First-principles data

[DFT (PBE)] CuPt-ordered GaAlAs2 in R3m, +3.6% biaxial strain in the (0001) plane (remark: doubtful: the gap is so narrow that the bands may be crossed or inverted): calculated direct gap Eg,dir = 0.040 eV